## TaW<sub>3</sub>B<sub>4</sub>(001) surface (Amm2)
PET-MAD (on structures that it relaxed, not DFT) results
dissociative adsorption barrier of gas-phase H<sub>2</sub>O (MLIP, on MLIP-relaxed structures): 0.13 eV
activation energy for H<sub>2</sub>O* dissociation (ML potential energies and geometries): 0.94 eV